First-principles data

non-crystalline In-Zn oxide of metal composition In:Zn = 1:2, O atom (bonded to 5 Zn; 3.59 Å from the defect) at interstitial H (charge +1; as a hydroxyl; nearest metals Zn at 2.4 Å, Zn at 2.6 Å, Zn at 2.6 Å, Zn at 2.6 Å and Zn at 2.7 Å) by DFT-r2SCAN (remark: not checked against measurements; a learned potential made the glass; the structure isn't a minimum in HSE06; without the cell's charged background, about 0.2 eV higher per unit of positive charge; with the core hole its sign may differ) -> initial-state contribution to the O 1s binding energy shift from the average over O atoms in the defect-free film -0.15 eV, O 1s BE shift (initial state only, same atom, defective minus pristine) -0.05 eV
gaseous Sn(nBu)Cl2, name: butyldichlorotin by ωB97M-V//ωB97X-D3(BJ) -> Sn 5p contribution to the orbital from which the electron is removed in vertical ionisation 38 %, Cl 3p contribution to the orbital from which the electron is removed in vertical ionisation 20 %, Sn 5s contribution to the orbital from which the electron is removed in vertical ionisation 18 %, C 2p contribution to the orbital from which the electron is removed in vertical ionisation 17 %, root-mean-square (RMS) radius of the orbital from which the electron is removed in vertical ionization 2.1 Å
reaction Ta((CH3)3CN)(N(CH3)2)(NH3)* → Ta((CH3)3CN)(NH3)* + N(CH3)2* on N-terminated ε-TaN(10-11) by harmonic transition-state theory on RPBE//rev-vdW-DF2 -> decadic logarithm of the forward rate coefficient in s⁻¹ at 200 °C 6.5, decadic logarithm of the forward rate coefficient in s⁻¹ at 300 °C 7.8, decadic logarithm of the forward rate coefficient in s⁻¹ at 400 °C 8.7, log₁₀(k_−1/s⁻¹), reverse step, per site with θ = 1 for each reacting adsorbate, T = 300 °C 6.8
free-standing (100) slab of tetragonal (P42/nmc) HfO₂ with 8 cation layers, ε∥ = -1.5% (biaxial), both faces clean, (hkl) in the 3.6 × 3.6 × 5.2 Å setting by PBEsol on r2SCAN+rVV10 geometries (remark: not checked against measurements) -> E_bulk(parent crystal, same strain) − E_bulk(monoclinic P21/c, unstrained) 148.8 meV per cation